First-principles data

Compound	Case	Method	Remark	Lower limit of log10 of the uptake rate on H-terminated Si over that on SiO2 (250 °C)	Upper limit of log10 of the uptake rate on H-terminated Si over that on SiO2 (250 °C)
H-terminated Si(100)-(2×1) (one H per dimer atom) vs. a-SiO2 (4.1 OH/nm²)	initial uptake of Si2Cl6 after the inhibitor (dimethylamino)trimethylsilane (100 Pa; a layer with a one-molecule gap in each cell wherever it stays), precursor pressure of 10 Pa	transition-state theory on HSE06-D3(BJ)//r2SCAN+rVV10 (no better than guessing on published processes)	r2SCAN+rVV10 missed its lab check on sticking probabilities; first steps on ideal surfaces, not a film's selectivity; one patch of a glass that a learned potential made; the limits are for a further step that takes 1 s or no time; the slab has a lower form; this approach missed its lab check on selectivity	-4.6	-1.5